formula & space group & case & theory & remark & result \\
\hline
bare Ru(0001) & - & reaction HfCp(NMe2)3 → C11H22HfN3* + H* (by C-H scission; HfCp(NMe2)3 = (cyclopentadienyl)tris(dimethylamido)hafnium) at a full inhibitor layer of pivalic acid (bound by tBuCOOH → C5H9O2* + ½ H2; 3.8 per nm²), 1.57 nm² cell, gas at 10 Pa & transition-state theory on rev-vdW-DF2//r²SCAN+rVV10 & not checked against measurements; a product has no bond to the surface, and might desorb; with estimated vibrations & decadic logarithm of the reverse reaction rate constant, k in s⁻¹, at 250 °C -0.7 \\
amorphous mixed oxide of indium, gallium and zinc in the atomic proportions 1:1:2 & - & Zn atom (neighbours O at 1.85, 1.86 and 2.02 Å; nearest metal In at 3.05 Å; 2.39 Å from the defect) at an O vacancy (charge +1; the missing O was bonded to 1 In, 1 Ga and 2 Zn; nearest metals In at 1.8 Å, Zn at 2.4 Å, Zn at 2.4 Å, Ga at 2.7 Å and Zn at 3.4 Å) & LAK on r²SCAN geometries & a learned potential made the glass; this form is never the stable one in HSE06 & s-orbital spin population in the atom's PAW sphere -0.003 electrons; n$_p$↑ − n$_p$↓ within the atomic PAW sphere 0.013 electrons; n$_d$↑ − n$_d$↓ in the atom's PAW sphere 0.024 electrons \\
amorphous mixed oxide of indium, gallium and zinc in the atomic proportions 4:2:3 & - & In atom (with a share of the trapped electrons; neighbours O at 2.19, 2.20, 2.24, 2.28 and 2.63 Å; nearest metal Ga at 2.78 Å; 1.84 Å from the defect) at an O vacancy (charge 0; the missing O was bonded to 2 In and 1 Ga; nearest metals Ga at 1.4 Å, In at 1.8 Å, In at 2.3 Å, Zn at 2.7 Å and Zn at 3.4 Å) & LAK on r²SCAN geometries & such values missed their lab check, which had only other elements; a learned potential made the glass; the sign means little, as η is near 1 & quadrupole coupling constant C_Q of ¹¹⁵In -241 MHz; η (EFG) 0.92 \\
initially bare Cu(111), after adsorbing 27.3 F per nm² & - & 0.66 nm² cell & r²SCAN+rVV10 & a rebuilt layer, which a real surface needn't reach; from a provisional projection & initial-state average ICOHP of the back bonds to Cu left unbroken, for surface Cu that gains 1 added F neighbors -0.84 eV; bond-averaged ICOHP for intact back bonds from surface Cu with 1 added F to neighboring Cu, after modification -0.76 eV \\
C16 copper dialuminide & - & silicon replacing aluminum & RPBE & not checked against measurements & defect relaxation volume -2.3 Å3; slope of the defect formation energy versus biaxial strain in the (001) plane (tensile positive) 43 meV/%; formation energy change per unit tensile strain under [100] uniaxial stress 14 meV/% \\
adlayer of dmbd on Ru/Si-terminated CsCl-type RuSi(110) & - & 0.97 nm² cell, dmbd: 2,3-dimethylbutadiene & rev-vdW-DF2 & - & WF at 1.0 per nm² 4.18 eV; layer-averaged Bader charge of the adsorbates at a surface density of 1.0 nm⁻² -0.22 e; WF at 2.1 per nm² 3.99 eV; layer-averaged Bader charge of the adsorbates at a surface density of 2.1 nm⁻² -0.54 e; WF at 3.1 per nm² 3.93 eV; layer-averaged Bader charge of the adsorbates at a surface density of 3.1 nm⁻² -0.50 e \\
clean RuAl(110) surface & - & reacted HfCl4 (split into Cl3Hf (on Al and Ru) and Cl (on Al and Ru)), 1.00 nm⁻² coverage & r²SCAN on r²SCAN+rVV10 geometries & other products may be lower & work function with the adsorbate present 5.23 eV \\
the gas-phase reaction SnMe3(SiH3) → SnMe2(SiH3) + Me & - & - & ωB97M-V//PBE0-D3(BJ) & - & bond strength as the dissociation enthalpy at T = 298 K 285.4 kJ mol⁻¹; G(products) − G(reactants) at 298 K and 1 bar 236 kJ mol⁻¹; G(products) − G(reactants) at 500 K and 1 bar 202 kJ mol⁻¹; G(products) − G(reactants) at 700 K and 1 bar 168 kJ mol⁻¹ \\
*OSiO → *SiO + *O over Rh(211) & - & - & RPBE//rev-vdW-DF2 & - & energy barrier for the surface reaction from the adsorbed initial state 1.46 eV \\
CdTe & F-43m & slip by 1/2[1-10] on (110) & DFT (r2SCAN) & not checked against measurements & γ$_{usf}$ with in-plane atomic positions held fixed and relaxation along the plane normal 566 mJ/m²; u$_{max}$/u$_{slip}$ on the γ-line, with relaxation only perpendicular to the slip plane 0.5; theoretical shear strength from the maximum slope of the γ-surface slip path, with relaxation only perpendicular to the slip plane 4.32 GPa \\
amorphous In-Ga-Zn oxide (In:Ga:Zn = 5:1:6) & - & In atom (bonded to 6 O; to 5 O without the defect; 3.51 Å from the defect) at interstitial H (charge -1; as H on metal; nearest metals In at 1.9 Å, In at 2.0 Å, In at 2.2 Å, Zn at 2.9 Å and In at 3.5 Å) & LAK on r²SCAN geometries & such values missed their lab check, which had only other elements; a learned potential made the glass; usually not the lowest form at this charge; includes a lasting rearrangement of the glass; the sign means little, as η is near 1 & quadrupole coupling constant C_Q of ¹¹⁵In 112 MHz \\
amorphous mixed oxide of indium, gallium and zinc in the atomic proportions 2:2:1 & - & O atom (neighbours Ga at 1.82 Å (which has 4 O), Ga at 1.88 Å (6 O), Ga at 2.07 Å (5 O); 2.54 Å from the defect) at interstitial H (charge -1; as H on metal; nearest metals Ga at 1.8 Å, In at 2.0 Å, In at 2.7 Å, In at 3.0 Å and Ga at 3.0 Å) & LAK ΔSCF on r²SCAN geometries & not checked against measurements; a learned potential made the glass; usually not the lowest form at this charge; without the cell's charged background, about 0.2 eV higher per unit of positive charge & XPS chemical shift ΔE$_b$ of the O 1s level relative to its mean in the defect-free film -0.06 eV \\
h-BN on monolayer WSe2 & - & mean line of the regular Se atoms inside the monolayer WSe2 in a stack & r²SCAN ΔSCF on HSE06+D3(BJ) geometries & one small model of the interface & difference of the Se 3d binding energy from that of gaseous H2Se (the solid's counted from the valence band maximum of monolayer WSe2, and the gas's from the vacuum level) -8.32 eV \\
self-trapped holes (a peroxide at charge +2) in amorphous Ga2O3 & - & on atoms within a few Å of an O site at the top of the valence band, originally bonded to Ga at 1.87 Å, Ga at 1.98 Å, Ga at 2.07 Å, Fermi level at the conduction band minimum, against the perfect film & DFT (r2SCAN) & a learned potential made the glass; not checked against measurements, and a related check on crystals missed; one site in one model & energy of formation for charge state +2 3.96 eV \\
a-Si$_3$N$_4$ slab terminated by NH$_2$ (4.3 nm⁻²) and NH (4.3 nm⁻²) & - & MoO2Cl2 adsorbed on a full inhibitor layer of CF3COOH (bound by CF3COOH + NH2* → C2O2F3* + NH3; 3.4 per nm²), less one molecule per cell,, lateral cell area: 1.16 nm² & transition-state theory on r²SCAN+rVV10 & not checked against measurements; one patch of a glass that a learned potential made; the slab has a lower form; with estimated vibrations & Arrhenius E$_{des}$ for intact molecular desorption at 400 °C 0.98 eV; log10 of the desorption prefactor of the molecularly adsorbed species in s⁻¹ at 400 °C 17.9; log10 k$_{des}$ (k$_{des}$ in s⁻¹) for desorption of the intact molecule at 250 °C 8.5; log10 k$_{des}$ (k$_{des}$ in s⁻¹) for desorption of the intact molecule at 400 °C 10.6; log10 k$_{des}$ (k$_{des}$ in s⁻¹) for desorption of the intact molecule at 550 °C 11.9 \\
monoclinic zirconium dioxide & P2$_1$/c & copper replacing zirconium, charge 0, spin 1/2, about C1 symmetry, nucleus: Zr with 7 O at 2.05 to 2.28 Å, 2.11 Å from the atom with the most spin & PBEsol on HSE06 geometries & not checked against measurements & ⁹¹Zr nuclear quadrupole coupling constant (NQCC) -20.8 MHz \\